| Formula | Space group | System | Functional | Remark | Result |
|---|---|---|---|---|---|
| hexagonal La$_{2}$O$_{3}$ | - | complex formed by an Y substitutional on La and an Al substitutional on La (Y$_\text{La}$–Al$_\text{La}$), charge state 0 | r²SCAN | - | Bader charge of one La atom 5.0 Å from the defect center 2.09 e; Bader charge of one O atom 5.3 Å from the defect center -1.41 e; Bader charge of one La atom 5.3 Å from the defect center 2.11 e |
| Nb1 Si2 | P6$_{2}$22, #180 | La substitutional on Nb (La$_\text{Nb}$) | r²SCAN | - | La Bader charge 0.96 e; local magnetic moment on La 0 μ_B; relaxation volume 20.6 Å³; minimum La-Si distance 2.76 Å; minimum La-Nb distance 3.27 Å |
| Ni1 Si1 | Pnma, #62 | La substitutional on Si (La$_\text{Si}$) | r²SCAN | - | La Bader charge 1.23 e; local magnetic moment on La 0 μ_B; relaxation volume 20.8 Å³; minimum La-Ni distance 2.55 Å; minimum La-Si distance 2.91 Å |
| La_Zr in a-Ni$_{50}$Zr$_{50}$ | - | arithmetic mean over sites | r²SCAN | a learned potential made the glass | q$_{Bader}$(La) 0.80 e; volume enclosed by the zero-flux surfaces around La 21.1 Å³; magnetic moment of La 0 μ_B; minimum interatomic distance to La 2.63 Å |
| Ni2Si | Pnma | La migration by the vacancy mechanism, on Ni's site, paired with a vacancy of Ni, axes b < a < c | r²SCAN | in the lowest pair an atom of Si has filled the Ni vacancy and left its own site empty | Bader charge of La in the lowest-energy configuration 1.26 e; magnetic moment of La in the lowest-energy state 0 μ_B; relaxation volume in the lowest-energy state 16.8 Å³; d$_{min}$(La-Ni) in the lowest-energy configuration 2.50 Å; d$_{min}$(La-Si) in the lowest-energy configuration 3.00 Å |
| rhombohedral LaAlO3 | R-3c | Mg on Al's site next to N on O's site, charge +2 | r²SCAN | - | Bader charge of one La atom 2.6 Å from the defect center 2.15 e; Bader charge of one La atom 2.7 Å from the defect center 2.12 e; Bader charge of one O atom 2.8 Å from the defect center -1.00 e; Bader charge of one O atom 3.1 Å from the defect center -1.58 e; Bader charge of one La atom 3.1 Å from the defect center 2.14 e; Bader charge of one O atom 3.2 Å from the defect center -1.58 e |
| MoC | P-6m2 | La migration by the vacancy mechanism, on Mo's site, paired with a vacancy of Mo | r²SCAN | - | Bader charge of La in the lowest-energy configuration 1.31 e; magnetic moment of La in the lowest-energy state 0 μ_B; relaxation volume in the lowest-energy state 6.3 Å³; d$_{min}$(La-C) in the lowest-energy configuration 2.30 Å; d$_{min}$(La-Mo) in the lowest-energy configuration 2.91 Å |
| Ru1 Si1 | Pm$\bar{3}$m, #221 | La diffusing by the vacancy mechanism, Si-site substitutional–vacancy pair, vacancy also on the Si site | r²SCAN | - | QTAIM (Bader) net atomic charge of La at the saddle point 1.05 e; m_La at the TS 0 μ_B; saddle-point relaxation volume 18.4 Å³; minimum La-Ru distance at the transition state 2.67 Å; minimum La-Si distance at the transition state 3.00 Å |